Calculated properties

- Y- and Nb-codoped o-ZrO₂ (Pca2₁), Y at 6.25% and Nb at 6.25% of the cation sublattice, unstressed, disorder represented by a single Zr₂₈Y₂Nb₂O₆₄ quasirandom cell: HSE06 (remark: not checked against measurements) mean optical permittivity 4.71